{"formula": "Ga₂AlInO₆", "sg": "R3, rhombohedral", "xc": "GGA-PBE", "remark": "doubtful: it includes the strain energy of another functional's geometry", "energy of mixing from GaAlO3 and GaInO3 in the R-3 structure [meV/atom]": 28.64}